We ran r2SCAN with spin-orbit coupling in second variation on Fe6CoGa (P4/mmm, No. 123) and found that its magnetic anisotropy energy density K calculated with the r²SCAN functional is 0.26 MJ/m³, its E_MAE/magnetic atom (r2SCAN) is 0.022 meV and its orbital moment mL of the most magnetic atom calculated with r²SCAN is 0.047 μ_B.
When Ba2Mn3AsP3 (Imm2, No. 44) is calculated with r2SCAN with spin-orbit coupling in second variation, the magnetic anisotropy energy density K calculated with the r²SCAN functional is 0.32 MJ/m³, the E_MAE/magnetic atom (r2SCAN) is 0.134 meV and the orbital moment mL of the most magnetic atom calculated with r²SCAN is 0.002 μ_B.
We ran r2SCAN with spin-orbit coupling in second variation on KMn4AsSe3 (Amm2) and found that its magnetic anisotropy energy density K calculated with the r²SCAN functional is 0.72 MJ/m³, its E_MAE/magnetic atom (r2SCAN) is 0.267 meV and its orbital moment mL of the most magnetic atom calculated with r²SCAN is 0.015 μ_B.
We ran r2SCAN with spin-orbit coupling in second variation on RaRu2O6 (P-31m, No. 162) and found that its magnetic anisotropy energy density K calculated with the r²SCAN functional is 2.66 MJ/m³, its E_MAE/magnetic atom (r2SCAN) is 1.156 meV and its orbital moment mL of the most magnetic atom calculated with r²SCAN is -0.015 μ_B.
When CrWF6 (R3, No. 146) is calculated with r2SCAN with spin-orbit coupling in second variation, the magnetic anisotropy energy density K calculated with the r²SCAN functional is 23.49 MJ/m³, the E_MAE/magnetic atom (r2SCAN) is 8.255 meV and the orbital moment mL of the most magnetic atom calculated with r²SCAN is -0.031 μ_B.
We ran r2SCAN with spin-orbit coupling in second variation on Co8H (P-3m1, No. 164) and found that its magnetic anisotropy energy density K calculated with the r²SCAN functional is 0.05 MJ/m³, its E_MAE/magnetic atom (r2SCAN) is 0.003 meV and its orbital moment mL of the most magnetic atom calculated with r²SCAN is 0.081 μ_B.
We ran r2SCAN with spin-orbit coupling in second variation on CaMn3GeO8 (Cm, No. 8) and found that its magnetic anisotropy energy density K calculated with the r²SCAN functional is 0.01 MJ/m³, its E_MAE/magnetic atom (r2SCAN) is 0.003 meV and its orbital moment mL of the most magnetic atom calculated with r²SCAN is -0.002 μ_B.
We ran r2SCAN with spin-orbit coupling in second variation on MnReCl6 (P-31m, No. 162) and found that its magnetic anisotropy energy density K calculated with the r²SCAN functional is 0.00 MJ/m³, its E_MAE/magnetic atom (r2SCAN) is 0.002 meV and its orbital moment mL of the most magnetic atom calculated with r²SCAN is 0.008 μ_B.
We ran r2SCAN with spin-orbit coupling in second variation on BaTcBr6 (R-3m, No. 166) and found that its magnetic anisotropy energy density K calculated with the r²SCAN functional is 0.24 MJ/m³, its E_MAE/magnetic atom (r2SCAN) is 0.365 meV and its orbital moment mL of the most magnetic atom calculated with r²SCAN is 0.016 μ_B.
We ran r2SCAN with spin-orbit coupling in second variation on Na2TcI6 (R-3, No. 148) and found that its magnetic anisotropy energy density K calculated with the r²SCAN functional is 0.01 MJ/m³, its E_MAE/magnetic atom (r2SCAN) is 0.025 meV and its orbital moment mL of the most magnetic atom calculated with r²SCAN is 0.071 μ_B.
When WMn4Ni (P4/mmm, No. 123) is calculated with r2SCAN with spin-orbit coupling in second variation, the magnetic anisotropy energy density K calculated with the r²SCAN functional is -9.19 MJ/m³, the E_MAE/magnetic atom (r2SCAN) is -0.776 meV and the orbital moment mL of the most magnetic atom calculated with r²SCAN is 0.004 μ_B.